First-principles data

compound; space group; system; functional; root-mean-square displacement of Zr along one axis at 298 K by r2SCAN [Å]
MgZr₃C₂; P6₃/mmc; element: Zr; r²SCAN, harmonic; 0.059